Computed values

Crystal  Case  Functional  Remark  Result
amorphous SiO2 surface bearing 4.1 OH groups per nm²  reaction [CH3O3S]* + Mo(CO)6 → [CH3O3S]Mo(CO)5* + CO at a full inhibitor layer of methanesulfonic acid (bound by MeSO3H + OH* → CH3SO3* + H2O; 3.4 per nm²), less one molecule per cell,, lateral cell area: 1.45 nm²  r2SCAN+rVV10  not checked against measurements; one patch of a glass that a learned potential made; the slab has a lower form  transition-state energy referenced to the reactants at infinite separation 0.75 eV; ETS − EIS, with the adsorbed state as initial state (IS) 1.64 eV; reaction energy with the products still adsorbed, referenced to the separated reactants 0.38 eV; overall energy change of reaction from isolated reactants to isolated products 0.56 eV
HCOOH adsorbed on Mo(110)  -  rev-vdW-DF2  -  shortest O–Mo bond length between adsorbate and surface 2.15 Å; shortest C–Mo bond length between adsorbate and surface 2.20 Å; maximum O-C bond length within the adsorbate 1.47 Å; d(C–H) in the adsorbate 1.10 Å; d(O–H) in the adsorbate 0.98 Å
gas-phase dissociation SeH(NHMe)⁻ (in loosely held pieces) → SeH + NHMe⁻  -  ωB97M-V//ωB97X-D3(BJ)  not checked against measurements  dissociation energy D_0 2.13 eV
wurtzite ZnO with Be on 41.7% of the cation sites  stress-free, one quasi-random Zn28Be20O48 cell, single domain  DFT-HSE06  not checked against measurements  elastic modulus C11 259 GPa; elastic modulus C12 123 GPa; elastic modulus C13 110 GPa; elastic modulus C33 259 GPa; elastic modulus C44 63 GPa
low-density amorphous structure of InGaZnO4 at 4.75 grams per cubic centimetre  Zn atom (bonded to 4 O; 2.66 Å from the defect) at interstitial H (charge +1; as a hydroxyl; nearest metals Zn at 2.3 Å, Zn at 2.4 Å, In at 2.6 Å, Zn at 2.7 Å and Ga at 2.9 Å)  HSE06 on r2SCAN geometries  such values missed their lab check; a learned potential made the glass  ⁶⁷Zn quadrupole coupling constant (C_Q) -24.5 MHz
CHC adsorbed on Si-terminated MnP-type RhSi(011) (axes b < a < c)  -  rev-vdW-DF2  -  total net Bader charge summed over the adsorbate atoms -1.68 e; work function change upon adsorption at one adsorbate per 1.58 nm² -0.09 eV; highest harmonic wavenumber of the adsorbate 3058 1/cm
V_C near the interface of 4H-SiC with SiO2 on both polar c-plane faces  3.8 Å from the SiO2/4H-SiC(0001) interface (Si face, interface 1), on the SiC side, site bonded to 4 Si  DFT-HSE06  one site in one model; this method missed its lab check; includes rebonding  ε_vert(-1 → -2) − E_VBM of 4H-SiC 3.25 eV; ionic relaxation energy in charge state -2 after a vertical transition from charge state -1 0.63 eV; ε_vert(-2 → -1) − E_VBM of 4H-SiC 2.08 eV; ionic relaxation energy in charge state -1 after a vertical transition from charge state -2 0.54 eV; configuration-coordinate difference ΔQ between the -1 and -2 charge states 1.9 amu^½ Å
five-coordinate site of GaF3(01-12)  reaction Ga* + F* + Hacac(g) → Ga(acac)* + HF(g) at a top Ga atom (originally bonded to 5 F), lateral cell area of 2.01 nm²  HSE06-D3(BJ)//r2SCAN+rVV10  not checked against measurements  ligand uptake energy (negative = exothermic) -1.16 eV
Cl-adsorbed Pt(110) (θ = 18.4 Cl/nm², initially adsorbate-free surface)  reaction HCl(g) → Cl(surface) + 1/2 H2(g), lateral cell area of 0.87 nm²  rev-vdW-DF2//r2SCAN+rVV10  r2SCAN+rVV10 missed its lab check; a rebuilt layer, which a real surface needn't reach; its electronic state is in doubt; r2SCAN+rVV10's magnetism here may be an artefact  coverage-averaged reaction energy, 0 → this coverage -0.23 eV
polar orthorhombic Hf0.5Zr0.5O2 (space group 29) with a cation-site Ti fraction of 6.25%  zero stress, one Hf15Zr15Ti2O64 special quasirandom structure (SQS)  r2SCAN+rVV10  not checked against measurements  Hill average of the bulk modulus, KH 200 GPa; Hill average of the shear modulus, μH 111 GPa
isolated neutral Ca–Cd atom pair  ΔE = E_pair − ΣE_atom, lowest electronic state identified  scalar-relativistic CCSD(T)  not checked against measurements  E_int at R = 0.3 Å 6615.2 eV; E_int at R = 0.35 Å 4453.3 eV; E_int at R = 0.4 Å 3124.2 eV; E_int at R = 0.45 Å 2264.9 eV; E_int at R = 0.5 Å 1685.8 eV; E_int at R = 0.6 Å 984.6 eV
amorphous indium gallium oxide with an atomic In:Ga ratio of 1:1  O atom (of a hydroxyl; neighbours Ga at 1.89 Å (which has 4 O), In at 2.28 Å (6 O); H at 0.971 Å; 0.97 Å from the defect) at an O vacancy holding two H (charge +2; as one H on metal and a hydroxyl; the missing O was bonded to 1 In and 2 Ga; nearest metals Ga at 1.8 Å, Ga at 1.9 Å, In at 2.4 Å, Ga at 3.4 Å and In at 3.8 Å)  DFT-r2SCAN  not checked against measurements; a learned potential made the glass; without the cell's charged background, about 0.2 eV higher per unit of positive charge; with the core hole its sign may differ  initial-state chemical shift of the O 1s binding energy from its mean in the defect-free film 0.59 eV; O 1s binding energy shift in the initial-state approximation, relative to the same atom without the defect 0.40 eV
SiMe3Cl adsorbed on Ge(100)-(2×1), with one OH and one H on each dimer, and every OH on the same side of the row  associative (non-dissociative) adsorption at 0.78 nm⁻²  r2SCAN+rVV10  not checked against measurements; at best metastable, as a reacted form is lower in r2SCAN+rVV10  adsorption energy E_ads (negative = exothermic) -0.53 eV
H atom loss from gaseous LaH2(OH) to form LaH(OH)  -  PBE0-D3(BJ)//ωB97X-D3(BJ)  not checked against measurements  BDE(0 K) 2.72 eV
TiO2 in its anatase form  (001) film strained 50% of the way to the lattice of SrRuO3, space group I41/amd, the ideal anatase cell's axes a ≤ b  r2SCAN+rVV10  this method missed its lab check; r2SCAN+rVV10 missed a lab check of how strain shifts anatase's soft mode  soft-mode frequency (E ∥ a) 187 1/cm; soft-mode frequency (E ∥ b) 187 1/cm; soft phonon frequency for polarization along c 356 1/cm; soft-mode fraction of the ionic dielectric constant along a 0.94; relative weight of the soft mode in the phonon part of the permittivity (E ∥ b) 0.94; fraction of the c-axis ionic permittivity due to the soft mode 1
OH-terminated α-Al2O3(0001) with a bridging OH density of 15.3 nm⁻²  ordered monolayer of the silanetriol C8H20O3Si (O-H* + R-Si(OH)3 → O-Si(OH)2R* + H2O, R = octyl), Γ = 3.41 molecules nm⁻², 2/cell  BEEF-vdW on rev-vdW-DF2 geometries  this kind of calculation missed its lab check; such changes were mostly too negative; the silanes aren't cross-linked  ΔWF upon coating (vacuum-level offset, band bending not included) 1.56 eV
dissociation of adsorbed WOCl2 into WCl2* and O* on Si-terminated t-WSi2(112) (tetragonal)  -  harmonic transition-state theory on rev-vdW-DF2  this method missed its lab check on barriers  log₁₀ of the forward rate constant kf (s⁻¹) at 200 °C 6.6; log₁₀ of the forward rate constant kf (s⁻¹) at 300 °C 7.7; log₁₀ of the forward rate constant kf (s⁻¹) at 400 °C 8.4
the gas-phase reaction InMe2(NiPr2) → InMe2 + NiPr2  -  ωB97M-V//PBE0-D3(BJ)  not checked against measurements  bond strength as the dissociation enthalpy at T = 298 K 262.4 kJ/mol; reaction Gibbs energy, ΔrG, at T = 298 K and p = 1 bar 203 kJ/mol; reaction Gibbs energy, ΔrG, at T = 500 K and p = 1 bar 162 kJ/mol; reaction Gibbs energy, ΔrG, at T = 700 K and p = 1 bar 121 kJ/mol
CH3CH(CH3)NCHCNC(CH2)CH3(ads) → CH3CH(CH3)NCHC(ads) + CH3C(CH2)N(ads) on NiSi2(111) with Si termination  -  rev-vdW-DF2  this method missed its lab check  Ea from the adsorbed reactant 1.01 eV
gas-phase electron–YCl3(PH3) collision process yielding the YCl2(PH3)⁺ fragment ion, a neutral Cl atom and 2 free electrons  -  B2GP-PLYP-D3(BJ)//ωB97X-D3(BJ)  not checked against measurements  thermodynamic threshold energy at 0 K 11.31 eV
the gas-phase ion-pair formation e⁻ + CaCl → Ca⁺ + Cl⁻ + e⁻  -  r2SCAN-D4//ωB97X-D3(BJ)  not checked against measurements  thermodynamic threshold energy at 0 K 6.84 eV
gas-phase reaction Al(iBu)3 + H2O → Al(iBu)2(OH) + isobutane  -  ωB97M(2)//PBE0-D3(BJ)  not checked against measurements; the reactants first form a complex; the barrier from the reactants' complex may be much higher  apparent enthalpy barrier of the single step at 298 K, relative to infinitely separated reactants -6.2 kJ/mol
gaseous Sc(OH)2⁻  singlet, anion of: dihydroxoscandium  B2GP-PLYP-D3(BJ)//ωB97X-D3(BJ)  -  ΔE_elec(triplet − singlet) 0.74 eV
amorphous indium zinc oxide (In:Zn = 2:1 in atomic ratio) with interstitial oxygen  EF = Ec, μ = ½E(O2), O_a–O_b peroxo species when q = 0, r(O_a–Zn) = 2.08 Å, r(O_a–In) = 2.18, 2.44 Å, r(O_b–In) = 2.26, 2.27 Å  DFT-r2SCAN  a learned potential made the glass; not checked against measurements, and a related check on crystals missed; one site in one model  E_form, charge state 0 0.92 eV